When Sc6YN7 in R-3m is calculated with WC, the mean density of states in a window of roughly ±0.4 eV centred on E_F is 0.042 states/eV per atom.